Computed values

* Ni₉Cr₃O₁₆ (P4̄m2, No. 115): r2SCAN maximum spin magnetic moment on a single atom 1.810 μ_B
* Pb₃Pt₄Si₃ (P6̄m2, No. 187): PBE electronic density of states near the Fermi level (within about 0.2 eV) 0.459 states/eV per atom
* Zr3Ag3Au2 (Pmm2): PET-OMat-S (machine-learned potential) (remark: without LO-TO splitting) highest optical phonon frequency at Γ 205 cm-1
* NiAs-type chromium monotelluride (P6₃/mmc, No. 194), +2% strain applied along the [112̄0] axis: PBEsol electronic density of states near the Fermi level (within about 0.2 eV) 0.720 states/eV per atom, average band velocity magnitude at E_F 3.766 10⁵ m/s, spin polarisation in the vicinity of the Fermi level 44.23 %, maximum spin magnetic moment on a single atom 3.190 μ_B, E_strained − E_unstrained 2.078 meV per atom, uniaxial stress (tension positive) 1.547 GPa [experiment: unstrained CrTe (NiAs type, P63/mmc): ordered moment = 2.45 μB (for Cr)]
* IrMo₂ (Fm3̄m, No. 225): PBEsol electronic density of states near the Fermi level (within about 0.2 eV) 0.986 states/eV per atom, average band velocity magnitude at E_F 3.766 10⁵ m/s
* Ge₂BiSb₃Te₈ (R3m, No. 160): LDA (remark: doubtful: it includes the strain energy of another functional's geometry) E_f 0.01 eV per atom
* AlNaS₂ (I4₁/amd, No. 141): SevenNet-l3i5+D3(BJ) (machine-learned potential) volume 17.6 Å³/atom
* Co2CS (Pmn21): PBE crystal density 6.070 g/cm³, mean nearest-neighbor separation 1.964 Å, a-axis length 2.766 Å, unit cell dimension b 6.187 Å, c lattice constant 5.178 Å, avg. NN distance at the S site (4 neighbors) 2.260 Å